Calculated properties

formula  symmetry  system  functional  remark  result
bare W(110)  -  C atom (bonded to 3 H and N; one of 8 alike) of intact adsorbed Zr(NMe2)4, coverage 0.88 per nm²  r²SCAN on r²SCAN+rVV10 geometries  at best metastable, as a reacted form is lower  Bader charge on C in the ground state 0.27 e; Bader charge of C with the core hole (hole charge included) -0.81 e; Bader electron gain ΔN of the adsorbate in response to core ionization (overestimates the transferred charge) 0.58; peak-to-peak variation of the initial-state carbon 1s shift among like atoms 0.48 eV
clean Ru(0001)  -  band of the N-C stretch of CH3 bonded to N (mixed with the N-C stretch of CH2 bonded to N and Ru; one mode per cell) at the reacting site after the step NMe2* → MeN=CH2* + H* (earlier: NMe2 is adsorbed alone), lateral cell size 1.0 nm²  rev-vdW-DF2  the product may have lower forms  bond length averaged over the stretching bonds 1.467 Å
hydroxylated monoclinic ZrO2(-111) surface (4.5 bridging OH/nm²)  -  surface O atom (bonded to 3 Zr, and to P of the adsorbate; 0.6 Å below the adsorbate-free surface's top heavy atom) beside reacted PCl3 (split into ClP (on O) and 2 × Cl (on Zr)), adsorption density 0.75 nm⁻²  r²SCAN on r²SCAN+rVV10 geometries  other products may be lower  Bader charge on O in the ground state -1.49 e; Bader charge of O with the core hole (hole charge included) -0.90 e
initially bare 4H-SiC(11-20), after adsorbing 14.9 S per nm²  -  reaction H2S(g) → S(surface) + H2(g), 1.07 nm² cell  rev-vdW-DF2//r²SCAN+rVV10  r2SCAN+rVV10 missed its lab check on metals; a rebuilt layer, which a real surface needn't reach  integral reaction energy at this coverage, averaged from zero coverage -0.62 eV
fifth transition state in the aqueous cleavage of the Si-O bond of SiF3-OGa(OH)2(H2O) (a cluster model of a silicate of Ga) by HF  -  3 further explicit waters, etchant at 1 mol/L, associative path; at this point: Si-O breaks  ωB97M-V/SMD//B3LYP-D4  -  Si–O(leaving group) Wiberg bond index 0.07; intrinsic atomic orbital (IAO) charge on the Si center 2.03 e; leaving-oxygen IAO charge -0.90 e
amorphous Al2O3 on amorphous InGaZn4O7  -  O atom (bonded to 2 Zn at 1.97 to 2.09 Å and 1 In at 2.18 Å; 3.8 Å from the defect's centre; 6.9 Å into the amorphous InGaZn4O7 from the interface) at N on O's site with added H (charge 0; 6.8 Å into the amorphous InGaZn4O7 from the interface) in a stack  HSE06 ΔSCF  atoms' shifts narrowly missed their lab check; one small model of the interface; includes a wider rearrangement of the stack  ΔE_B(O 1s) referenced to the average line position inside the a-InGaZn4O7 layer without the defect -0.70 eV
bare MgO(100)  -  surface Mg atom (bonded to 5 O, and to O of the adsorbate; 0.1 Å above the adsorbate-free surface's top heavy atom) beside intact adsorbed AlMe2(OiPr), coverage 0.71 per nm²  HSE06 ΔSCF on r²SCAN+rVV10 geometries  its lab check passed, but had no case like this; its calibration, in a metal, may not carry over  E_B(Mg 2p3/2) (adsorbate-free surface E_vac = 0, calibrated to one experimental line) 53.57 eV
GeTe (germanium telluride)  R3m  polar rhombohedral structure, in biaxial tension in (0001), equal strains in the plane, free along its normal  r²SCAN  -  ε_⊥ at biaxial strain ε_∥ = 0.8% -0.9 %; ε_⊥ at biaxial strain ε_∥ = 2% -2.1 %
wurtzite GaN with Ca on 8.33% of the cation sites and Ti on 8.33% of the cation sites  -  (0001) film at 0% biaxial strain, one quasi-random Ga40Ca4Ti4N48 cell, single domain  LDA  not checked against measurements  stiffness tensor element c11 306 GPa; stiffness tensor element c12 138 GPa; stiffness tensor element c13 112 GPa; stiffness tensor element c33 309 GPa; stiffness tensor element c44 79 GPa
amorphous In-Ga oxide (In:Ga = 1:2)  -  O atom (bonded to 1 In and 2 Ga; 3.08 Å from the defect) at an O vacancy holding one H (charge +1; as H on metal; the missing O was bonded to 2 In and 2 Ga; nearest metals Ga at 1.9 Å, In at 2.1 Å, In at 2.3 Å, Ga at 2.5 Å and Ga at 3.7 Å)  r²SCAN  such values missed their lab check; a learned potential made the glass; the structure isn't a minimum in HSE06  ¹⁷O quadrupolar coupling constant C_Q 3.82 MHz; electric-field-gradient (EFG) asymmetry η 0.41
amorphous oxide of Ga and Zn in the atomic ratio 2:1  -  Zn atom (bonded to 4 O; 3.81 Å from the defect) at an O vacancy (charge 0; the missing O was bonded to 3 Ga; nearest metals Ga at 1.3 Å, Ga at 1.8 Å, Ga at 2.9 Å, Zn at 3.4 Å and Ga at 3.5 Å)  r²SCAN  not checked against measurements; a learned potential made the glass; includes a lasting rearrangement of the glass; with the core hole its sign may differ  initial-state Zn 1s core-level binding energy shift relative to the Zn average in the defect-free film 0.08 eV; initial-state Zn 1s core-level shift (CLS) from the same atom's binding energy in the pristine structure 0.25 eV
hydroxylated monoclinic HfO2 (-111) with terminal OH, bridging OH and H2O densities of 2.3, 2.3 and 2.3 nm⁻² respectively  -  reaction O-H* + Ta(NMe2)5 → O-Ta(NMe2)4* + HNMe2 (first ligand exchange), 1.31 nm² slab cell  rev-vdW-DF2//r²SCAN+rVV10  r2SCAN+rVV10 missed its lab check on barriers  E_a (relative to the adsorbed state) 0.29 eV; TS energy vs. separated reactants -0.43 eV; reverse barrier from the adsorbed products 0.50 eV